{"formula": "short-circuited Ru(0001)/Pca2_1-Hf₀.₅Zr₀.₅O₂(111)/Ru(0001) heterostructure", "case": "6 cation planes thick, ordered alloy, at +1% biaxial strain, hcp Ru strained to fit the film, abrupt single-domain model, polarization counted from cubic fluorite", "xc": "PBEsol on r2SCAN+rVV10 geometries", "remark": "the same calculation in r2SCAN+rVV10 missed its lab check; includes any change in the interface's bonding", "ferroelectric modulation of the electron barrier height (polarisation away from minus towards the electrode) [eV]": -0.18}
{"formula": "ferroelectric orthorhombic (Pca2_1) Hf₀.₅Zr₀.₅O₂(111) sandwiched between short-circuited Mo(111) electrodes", "case": "6 cation planes thick, ordered alloy, bcc Mo strained to fit the film, abrupt single-domain model, polarization counted from cubic fluorite", "xc": "PBEsol with a finer k-mesh on r2SCAN+rVV10 geometries", "remark": "the same calculation in r2SCAN+rVV10 missed its lab check; the electrode is strained by up to 7.2%; includes any change in the interface's bonding", "ferroelectric modulation of the electron barrier height (polarisation away from minus towards the electrode) [eV]": -0.24}
{"formula": "short-circuited W(110)/Pca2_1-Hf₀.₅Zr₀.₅O₂(001)/W(110) heterostructure", "case": "8 cation planes thick, ordered alloy, bcc W strained to fit the film, abrupt single-domain model, polarization counted from cubic fluorite", "xc": "RPBE on r2SCAN+rVV10 geometries", "remark": "the same calculation in r2SCAN+rVV10 missed its lab check; includes any change in the interface's bonding", "ferroelectric modulation of the electron barrier height (polarisation away from minus towards the electrode) [eV]": -0.25}